r2SCAN on r2SCAN+rVV10 geometries run on bare Si0.5Ge0.5(100), with buckled dimers (p(2×2)), O atom (bonded to Mo) of intact adsorbed MoO2Cl2, coverage 0.82 per nm² (remark: one random arrangement of the alloy; at best metastable, as a reacted form is lower; less sure, as electrons probably drifted into a level that the hole pulls down) finished: QTAIM charge of O in the presence of the core hole, including the hole's charge = -0.51 e, Bader electrons gained by the adsorbate upon core-hole creation (overestimates the charge transfer) = 0.63
r2SCAN on r2SCAN+rVV10 geometries run on SiO2(101) (α-cristobalite) with 4.9 Si-H per nm², O atom (in HO2; bonded to H and O) of reacted O2 (turned into HO2 (with H from the slab, on Si)), coverage 0.61 × 10¹⁴ cm⁻² (remark: other products may be lower; less sure, as electrons probably drifted into a level that the hole pulls down) finished: QTAIM charge of O in the presence of the core hole, including the hole's charge = -0.56 e, Bader electrons gained by the adsorbate upon core-hole creation (overestimates the charge transfer) = 0.23
DFT-r2SCAN run on α-alumina, C replacing Al neighboring La replacing Al (C_Al–La_Al), charge -1, atom: O with 3 Al at 1.77 to 1.86 Å and 1 La at 3.01 Å, 2.5 Å from the defect finished: ground-state partial charge on oxygen from Bader analysis = -1.61 e, O Bader charge variation ΔQ with respect to the perfect lattice = 0.06 e
DFT-r2SCAN run on HfO2/SiO2 (both amorphous) between (001)-oriented TiN electrodes with O added at an areal density of 1.7 nm⁻², O atom (bonded to 2 Si at 1.61 to 1.65 Å with an angle of 144°; 2.7 Å from the defect's centre; 4.7 Å into the amorphous SiO2 from the electrode's outer plane) at N on O's site (2.1 Å into the amorphous SiO2 from the electrode's outer plane) in a stack (remark: one small model of the interface; the stack has a lower, rebuilt form) finished: Bader atomic charge QB(O) in the electronic ground state = -1.68 e, on-site electron population difference, core-hole state minus ground state, in bands within ~1 eV of EF = 0.00